Calculated properties

According to DFT-PBEsol, Ru<sub>4</sub>TiO<sub>8</sub> (C2/m) has a density of states within about 0.4 eV of the Fermi level of 0.565 states/eV per atom.

At the DFT (LDA) level, ZrFePt2 (C2/m) shows a density of states within about 0.4 eV of the Fermi level of 0.707 states/eV per atom, a spin polarisation near the Fermi level of -80.80 % and a largest spin moment on one atom of 2.018 μB.

At the r²SCAN-L level, Ta<sub>2</sub>Nb<sub>3</sub>V (R-3m) shows a density of states within about 0.4 eV of the Fermi level of 1.071 states/eV per atom and an energy of mixing from TaV2 and TaNb2 in the Fd-3m structure of 20.42 meV/atom.

According to DFT-PBEsol, BaSr<sub>3</sub>ZnAu (Pmm2) has a density of states within about 0.4 eV of the Fermi level of 1.109 states/eV per atom and a highest zone-centre vibration of the computed cell of 120.0 cm⁻¹.

According to hybrid DFT (HSE06), La<sub>3</sub>Sc<sub>2</sub>P<sub>4</sub>As (Immm) has a density of states within about 0.4 eV of the Fermi level of 0.075 states/eV per atom and an energy of mixing from La5P4As and Sc5P4As in the Immm structure of 127.6 meV/atom.

According to vdW-DF-cx, Ta<sub>3</sub>TeS (Cmcm) has a density of states within about 0.4 eV of the Fermi level of 0.585 states/eV per atom.

According to optB86b-vdW, TiZn<sub>2</sub>Si (C2/m) has a density of states within about 0.4 eV of the Fermi level of 0.351 states/eV per atom.

At the DFT-PBEsol level, CaNi4O8 (R-3m) shows a density of states within about 0.4 eV of the Fermi level of 0.614 states/eV per atom, a spin polarisation near the Fermi level of 32.30 % and a largest spin moment on one atom of 1.234 μB.